## MgNi3Mn4O12 (Im-3)
PBE+U results
formation energy per atom: -1.7 eV per atom

## Ca2WTeO8 (I-4)
DFT (PBEsol) results
formation energy per atom: -2.3 eV per atom

## TaSiGeC (No. 160)
LAK results
remark: doubtful: it includes the strain energy of another functional's geometry
formation energy per atom: 0.3 eV per atom

## TiN (titanium(III) nitride) (No. 187)
DFT (PBEsol) results
formation energy per atom: -1.6 eV per atom
experiment: TiN (face-centred cubic, Fm-3m): formation enthalpy = -80.5 kcal/mol, or -1.75 eV/atom

## TaCo7 (No. 123)
PET-OMat-S (machine-learned potential) results
formation energy per atom: -0.1 eV per atom

## Ag2NiSn (No. 6)
DFT (PBE) results
formation energy per atom: 0.0 eV per atom

## LaTe (P63/mmc)
PET-MAD-S 1.6 (machine-learned potential) results
formation energy per atom: -1.8 eV per atom
experiment: LaTe (Fm-3m): formation enthalpy = -279.2 kJ/mol (298 K, Knudsen effusion mass spectrometry)

## Ba3NiO4F (I4/mcm)
PBE+U results
formation energy per atom: -2.6 eV per atom

## CdHgSeTe (No. 160)
DFT-LDA results
remark: doubtful: it includes the strain energy of another functional's geometry
formation energy per atom: -0.3 eV per atom

## CsLaIrO4 (I4mm)
DFT (PBE) results
formation energy per atom: -1.6 eV per atom

## Cs2CdS2O6 (No. 166)
revPBE results
remark: doubtful: it relaxed to a cell whose proportions differ from the given one's by over 8%
formation energy per atom: -1.4 eV per atom

## ZrTi2Si3O12 (No. 1)
WC results
remark: doubtful: it includes the strain energy of another functional's geometry
formation energy per atom: -3.0 eV per atom